First-principles data

According to r²SCAN-L, monoclinic indium germanate ([001]–[010] shear strain: +1.5%) has a computed band gap of 2.23 eV. Experimentally, unstrained In2Ge2O7 (C2/m) has a band gap of 4.43 eV. At the AM05 level, tetragonal KSrP (#129) shows a computed band gap of 1.14 eV. At the HSE06+D3(BJ) level, triclinic C₈H₆O₄ (#2) (at a pressure of 1 GPa) shows a computed band gap of 3.63 eV. According to DFT-HSE06, rhombohedral Ti₂CoNiSi₂ (#160) has a computed band gap of 0.00 eV.